{"formula": "Mo2SSe3", "sg": "P-3m1", "case": "neutral S-on-Mo antisite (next to 3 S and 3 Se), 36-atom cell", "xc": "PBE+D3(BJ)", "remark": "doubtful", "cell spin magnetic moment [μ_B]": 0.124, "maximum spin magnetic moment on a single atom [μ_B]": 0.020}
{"formula": "clausthalite (PbSe)", "case": "(001) facet, 9.1 Å film", "xc": "HSE06@PBE", "E_vac − E_VBM [eV]": 4.65}
{"formula": "Hf2 N2 O1 (001)", "sg": "No. 15", "case": "9.6 Å film", "xc": "PBE0@PBE", "calculated lowest direct band-gap energy E_dir [eV]": 2.632}
{"formula": "B1 P1", "sg": "No. 194", "case": "2D sheet, 2 layers", "xc": "r2SCAN+rVV10", "hole conductivity effective mass (directional harmonic mean) [m0]": 0.144}
{"formula": "Hf1 Se2", "case": "point defect Br_Se in a sheet, 12.5% Br", "xc": "GGA-PBEsol", "remark": "doubtful", "work function Φ [eV]": 4.97}
{"formula": "Se1 Te1 W1", "sg": "No. 44", "case": "2D sheet, 2 layers", "xc": "r2SCAN+rVV10", "electron affinity (EA) [eV]": 3.77}
{"formula": "Nb1 S4 Sn1", "sg": "No. 164", "case": "point defect Al_Sn, 1 in 4", "xc": "r2SCAN+D3(BJ)", "a [Å]": 3.491, "c lattice constant [Å]": 11.49, "mean dopant-site bond length (CN = 6) [Å]": 2.415, "ΔV/V (per-atom volumes) [%]": -4.029}
{"formula": "ordered Ge0.75Si0.25 (11-20)", "sg": "No. 156", "case": "11.8 Å film, hydrogen-capped", "xc": "GGA-PBE", "E_vac − E_VBM [eV]": 4.43}